Simulation summary

Calculations on a C atom (in CH3; bonded to 3 H, and to Al and 2 Ru of the surface; one of 2 alike) of reacted InMe3 (split into CH3In (on Al and Ru) and 2 × CH3 (on Al and Ru)) on bare RuAl(110) (coverage 1.00 per nm²) with PBEsol ΔSCF on r²SCAN+rVV10 geometries (remark: its lab check passed, but had no case like this; other products may be lower) yield a C 1s core-level binding energy (CLBE, Fermi-level reference, aligned to one measured peak) of 284.33 eV.
With RPBE ΔSCF on r²SCAN+rVV10 geometries, we obtain for a C atom (bonded to 3 H and C; C-C 1.52 Å) of intact adsorbed SiMe3(NEt2) on Ru(0001), with a quarter layer of O in hcp hollows (2×2) (coverage 0.99 per nm²) (remark: its lab check passed, but had no case like this; the hole is probably overscreened in this small cell) a C 1s core-level binding energy (CLBE, Fermi-level reference, aligned to one measured peak) of 285.09 eV.
With RPBE ΔSCF on r²SCAN+rVV10 geometries, we obtain for a C atom (bonded to 2 O and C, and to Mo of the surface) of intact adsorbed tBuCOOH on clean Mo(110) (adsorbed at an areal density of 0.89/nm²) (remark: its lab check passed, but had no case like this) a C 1s core-level binding energy (CLBE, Fermi-level reference, aligned to one measured peak) of 286.41 eV.
Calculations on a C atom (bonded to 3 H and In; one of 3 alike) of intact adsorbed InMe3 on low-cristobalite SiO₂ (101) facet carrying trimethylsilyloxy groups at 2.4/nm² and OH at 2.4/nm² (adsorbed at an areal density of 0.61/nm²) with PBEsol ΔSCF on r²SCAN+rVV10 geometries (remark: its lab check passed, but had no case like this; one of several forms of this termination) yield a BE(C 1s) relative to E_vac of the surface prior to adsorption (single-line experimental calibration) of 287.98 eV.
With HSE06 ΔSCF on r²SCAN+rVV10 geometries, we obtain for a C atom (bonded to H and 2 N; C-N 1.33 Å) of intact adsorbed 1,2,4-triazole on hydroxylated monoclinic HfO2(-111), with 2.3 terminal OH and 2.3 bridging OH per nm² (coverage 0.76 per nm²) (remark: its lab check passed, but had no case like this) a BE(C 1s) relative to E_vac of the surface prior to adsorption (single-line experimental calibration) of 292.23 eV.
With RPBE ΔSCF on r²SCAN+rVV10 geometries, we obtain for a C atom (bonded to 3 H and C; one of 4 alike) of gaseous diisopropylamine (HNiPr2) (free molecule) an EB(C 1s) (E_vac = 0, calibrated to one experimental line) of 290.29 eV and a C 1s binding energy shift relative to C bonded to 4 H in gas-phase CH₄ of -0.55 eV.
Calculations on a C atom (in C5H9O2; bonded to 2 C and O) of reacted acetylacetone (enol) (turned into C5H9O2 (with H from the slab, on Si)) on H-terminated Si(111) (one H per top-layer Si atom) (adsorbed at an areal density of 0.87/nm²) with HSE06 ΔSCF on r²SCAN+rVV10 geometries (remark: other products may be lower) yield a BE(C 1s) relative to E_vac of the surface prior to adsorption (single-line experimental calibration) of 290.84 eV.
With r²SCAN ΔSCF on r²SCAN+rVV10 geometries, we obtain for a C atom (bonded to 3 H and N; one of 3 alike) of intact adsorbed NMe3 on bare α-Al₂O₃ (0001) substrate (adsorbed at an areal density of 0.73/nm²) a BE(C 1s) relative to E_vac of the surface prior to adsorption (single-line experimental calibration) of 291.42 eV.
Calculations on a C atom (bonded to 2 N, and to Si of the surface) of intact adsorbed 1,3-dimethylimidazol-2-ylidene on dimerized (100) surface of Si₀.₅Ge₀.₅ with (2×1) periodicity and one hydrogen atom adsorbed on each dimer atom (adsorbed at an areal density of 0.82/nm²) with PBEsol ΔSCF on r²SCAN+rVV10 geometries (remark: one random arrangement of the alloy; at best metastable, as a reacted form is lower; a bond of the surface opens; less sure, as electrons probably drifted into a level that the hole pulls down) yield a BE(C 1s) relative to E_vac of the surface prior to adsorption (single-line experimental calibration) of 291.73 eV.
With PBEsol ΔSCF on r²SCAN+rVV10 geometries, we obtain for a C atom (bonded to 3 H and C; one of 2 alike) of intact adsorbed acetone on bare TiN (100) substrate (adsorbed at an areal density of 0.86/nm²) (remark: its lab check passed, but had no case like this; the hole is probably overscreened in this small cell) a C 1s core-level binding energy (CLBE, Fermi-level reference, aligned to one measured peak) of 284.82 eV.
With r²SCAN ΔSCF on r²SCAN+rVV10 geometries, we obtain for a C atom (in CO; bonded to O, and to 3 Ir of the surface) of the adsorbed product of the step CoCp(CO)2 → Co(C5H5)(CO)* + CO* on clean Ir(111) (adsorbed at an areal density of 0.98/nm²) (remark: its lab check passed, but had no case like this; the product may have lower forms) a C 1s core-level binding energy (CLBE, Fermi-level reference, aligned to one measured peak) of 285.48 eV.
With RPBE ΔSCF on r²SCAN+rVV10 geometries, we obtain for a C atom (bonded to 2 H, C and In; one of 3 alike) of gaseous triethylindium (InEt3) (free molecule) (remark: its lab check passed, but lacked some of these elements) an EB(C 1s) (E_vac = 0, calibrated to one experimental line) of 289.22 eV and a C 1s binding energy shift relative to C bonded to 4 H in gas-phase CH₄ of -1.62 eV.